* single-layer WSe2 capped with one WSSe layer (S-W-Se, Se outermost) in AbA-CbC stacking order, stacking sequence read from the bottom up, capital letters denote anions, lattice-matched by strain: rev-vdW-DF2 (remark: not checked against measurements) ΔV (top vacuum − bottom vacuum) 621.2 mV, interlayer shear phonon frequency with the layers treated as rigid 11.8 1/cm, interlayer breathing mode of rigid layers 24.6 1/cm
* a parallel bilayer of SnS2 on HfS2 in AbC CaB stacking, sites lettered from the bottom, anions in capitals, strained to a common lattice: HSE06-D3(BJ) on r2SCAN+rVV10 geometries (remark: not checked against measurements) ΔV (top vacuum − bottom vacuum) 54.7 mV